a search for other structures (r2SCAN, from learned potentials' guesses) run on hexagonal N3Re4Ti [P-6m2, hexagonal] finished: height above the crystal of the lowest other structure that a search finds = 57 meV per atom
a search for other structures (r2SCAN, from learned potentials' guesses) run on rhombohedral CrO6Rh3 [R3, rhombohedral] finished: height above the crystal of the lowest other structure that a search finds = 2 meV per atom